Calculated properties

## amorphous InGaZnO4 quenched at 270 K/ps, Ga atom (bonded to 4 O at 1.82 to 1.91 Å), defect-free, quenched sample 1
r2SCAN results
remark: such values missed their lab check; a learned potential made the glass
⁷¹Ga quadrupolar coupling constant C_Q: 18.4 MHz
quadrupole asymmetry parameter η: 0.43